* (010) Zr2NiZnAl2 surface (C2/m, No. 12), d_slab = 5.7 Å: DFT (PBEsol) density of states within about 0.2 eV of the Fermi level 0.829 states/eV per atom
* (100) YCuAsP surface (P4/nmm, No. 129), d_slab = 3.8 Å: DFT (PBEsol) density of states within about 0.2 eV of the Fermi level 0.356 states/eV per atom
* (10-10) CoNi surface (R-3m, No. 166), d_slab = 5.6 Å: DFT (PBEsol) density of states within about 0.2 eV of the Fermi level 1.410 states/eV per atom, spin polarisation near the Fermi level -78.18 %, largest spin moment on one atom 1.846 μB
* (110) TaNbRu2 surface (P4/mmm, No. 123), d_slab = 6.5 Å: DFT (PBE) density of states within about 0.2 eV of the Fermi level 0.882 states/eV per atom
* 2H-TaS2 (P63/mmc): DFT (PBEsol) density of states within about 0.2 eV of the Fermi level 0.749 states/eV per atom
* damiaoite (PtIn2): DFT (PBE) density of states within about 0.2 eV of the Fermi level 0.375 states/eV per atom, mean Fermi velocity 11.46 10⁵ m/s
* (101) BaMn2As2 surface (I4/mmm, No. 139), d_slab = 7.5 Å: DFT (PBE) (remark: not the ground state) density of states within about 0.2 eV of the Fermi level 0.691 states/eV per atom, spin polarisation near the Fermi level 9.27 %, largest spin moment on one atom 2.964 μB
* (001) cubic ScN surface, d_slab = 15.7 Å: AM05 (remark: doubtful: the result may have an error that comes from the set-up or the analysis) density of states within about 0.2 eV of the Fermi level 0.137 states/eV per atom
* CoCu2, thin film exposing the (0001) face, around 13 Å thick, {111} surface in the parent cubic setting, substitutional Ag on the outermost Cu sites: DFT (PBE) density of states within about 0.2 eV of the Fermi level 0.857 states/eV per atom, spin polarisation near the Fermi level -63.81 %, largest spin moment on one atom 1.756 μB
* Ti2C (R-3m), (11-20) surface, 7.6 Å film: DFT (PBEsol) density of states within about 0.2 eV of the Fermi level 1.027 states/eV per atom
* GeBi2I2 (R-3m, No. 166), atomically thin sheet, 1L nanosheet: DFT-LDA (remark: doubtful) density of states within about 0.2 eV of the Fermi level 0.030 states/eV per atom
* (110) B2 TiRu surface (Pm-3m, No. 221), d_slab = 6.5 Å: vdW-DF-cx density of states within about 0.2 eV of the Fermi level 0.764 states/eV per atom
* In (P63/mmc), (10-10) surface, 11.6 Å film: DFT (PBE) density of states within about 0.2 eV of the Fermi level 0.454 states/eV per atom
* (100) Ni2Cu5 surface (C2/m, No. 12), d_slab = 4.1 Å: DFT (r2SCAN) density of states within about 0.2 eV of the Fermi level 0.791 states/eV per atom
* gamma-TiAl (P4/mmm): DFT (PBEsol) density of states within about 0.2 eV of the Fermi level 0.931 states/eV per atom, mean Fermi velocity 3.606 10⁵ m/s
* WMoSi4 (Cmmm, No. 65): DFT (PBEsol) density of states within about 0.2 eV of the Fermi level 0.080 states/eV per atom